Computed values

- Co3FeNi4 in Immm, biaxial ε_∥ = +1.6%, (100) plane: OFR2 mean density of states in a window of roughly ±0.2 eV centred on E_F 1.005 states/eV per atom, spin polarization near the Fermi level -71.74 %, largest local magnetic moment (spin contribution) 2.767 μB
- Hg2Mg2STe3 in Pmmm: r2SCAN mean density of states in a window of roughly ±0.2 eV centred on E_F 0.238 states/eV per atom
- Au2CoGaSc4 in R-3m: r2SCAN mean density of states in a window of roughly ±0.2 eV centred on E_F 0.617 states/eV per atom, Hill-averaged shear modulus G_H 37.02 GPa, Young's modulus E in the Hill approximation 99.81 GPa, c11 164.5 GPa, c12 94.05 GPa, c13 71.25 GPa
- Hf2VW3 in P4/mmm: rVV10 mean density of states in a window of roughly ±0.2 eV centred on E_F 1.305 states/eV per atom
- MgCd2Hg2Te5 in C2/m: LDA mean density of states in a window of roughly ±0.2 eV centred on E_F 0.445 states/eV per atom
- InO4Sn in I-4m2: r2SCAN mean density of states in a window of roughly ±0.2 eV centred on E_F 1.107 states/eV per atom
- AgTi4 in R-3m, on the lattice of AgAl4: r2SCAN mean density of states in a window of roughly ±0.2 eV centred on E_F 1.163 states/eV per atom
- BrNU in P4/nmm: r²SCAN+D3(BJ) (remark: doubtful) mean density of states in a window of roughly ±0.2 eV centred on E_F 0.554 states/eV per atom, spin polarization near the Fermi level 100 %
- AuCo5 in Cmmm: PBEsol mean density of states in a window of roughly ±0.2 eV centred on E_F 1.065 states/eV per atom, spin polarization near the Fermi level -72.39 %, largest local magnetic moment (spin contribution) 1.636 μB
- AlCuNi3Ti in Amm2: PBEsol mean density of states in a window of roughly ±0.2 eV centred on E_F 0.714 states/eV per atom
- Co3NiPd2Pt2 in I-4m2, biaxial ε_∥ = +1.5%, (100) plane: PBEsol (remark: doubtful: the cells may differ in a second way, such as a distortion that only some of them made, so their differences needn't come from the stated change) mean density of states in a window of roughly ±0.2 eV centred on E_F 1.179 states/eV per atom
- UNiP2 in P4/nmm: PBEsol mean density of states in a window of roughly ±0.2 eV centred on E_F 1.290 states/eV per atom, spin polarization near the Fermi level 63.89 %, largest local magnetic moment (spin contribution) 1.070 μB
- Fe3PdPt2 in P3m1: r²SCAN+rVV10 mean density of states in a window of roughly ±0.2 eV centred on E_F 0.755 states/eV per atom, spin polarization near the Fermi level -57.11 %, largest local magnetic moment (spin contribution) 3.257 μB
- Ir6NiRu in Cmmm: r2SCAN (remark: doubtful: the average over energy may be far from the value at the Fermi level itself, and can even change the other way) mean density of states in a window of roughly ±0.2 eV centred on E_F 1.084 states/eV per atom
- AsCuNb6P in P-6, biaxial ε_∥ = +1.2%, (0001) plane: PBEsol mean density of states in a window of roughly ±0.2 eV centred on E_F 0.901 states/eV per atom, strain energy 3.429 meV/atom, mean in-plane stress (negative in compression) 2.898 GPa
- F6Tc in P-31m: LDA mean density of states in a window of roughly ±0.2 eV centred on E_F 1.378 states/eV per atom
- La3MgO in Pm-3m, +2% axial strain in the [001] direction: LDA mean density of states in a window of roughly ±0.2 eV centred on E_F 0.817 states/eV per atom
- ReS2Se4Ta2 in P3m1: TPSS mean density of states in a window of roughly ±0.2 eV centred on E_F 0.706 states/eV per atom
- Al3PdY4 in Pmm2: PBEsol mean density of states in a window of roughly ±0.2 eV centred on E_F 0.880 states/eV per atom
- B19 TiPt in Pmma, +4.5% uniaxial strain along [010]: PBEsol mean density of states in a window of roughly ±0.2 eV centred on E_F 1.219 states/eV per atom, mean Fermi speed 2.700 10⁵ m/s, strain energy 26.85 meV/atom, axial stress under uniaxial loading (tensile positive) 11.20 GPa
- YbNi2As2 in I4/mmm, +2% biaxial strain in the (100) plane, other dimensions held: PBEsol (remark: doubtful: the average over energy may be far from the value at the Fermi level itself, and can even change the other way) mean density of states in a window of roughly ±0.2 eV centred on E_F 1.028 states/eV per atom
- Fe2Ni3Pt in P4/mmm: TM mean density of states in a window of roughly ±0.2 eV centred on E_F 0.966 states/eV per atom, spin polarization near the Fermi level -56.94 %, largest local magnetic moment (spin contribution) 2.733 μB
- CGaTi3 in Pm-3m: HSEsol+SOC mean density of states in a window of roughly ±0.2 eV centred on E_F 0.431 states/eV per atom, Hill-averaged shear modulus G_H 118.8 GPa, Young's modulus E in the Hill approximation 292.7 GPa, c11 392.2 GPa, c12 76.76 GPa, c44 98.14 GPa
- Ge4IrNiZr2 in Pm, +3% axial strain in the [001] direction: MS2 mean density of states in a window of roughly ±0.2 eV centred on E_F 0.350 states/eV per atom